Calculated properties

crystal; symmetry; method; magnetic moment [μB per atom]
tetragonal FePd3Ni4; I4/mmm; r2SCAN; 0.9